Calculated properties

[r2SCAN meta-GGA] diamond-cubic Ge (Fd3̄m), substitutional boron atom (B_Ge), experimental lattice constant, charge state -1, Td symmetry: B–Ge separation averaged over 4 neighbours of the defect's boron atom (64-site supercell, single-k-point sampling) = 2.155 Å, total spin moment m_spin = 0 μ_B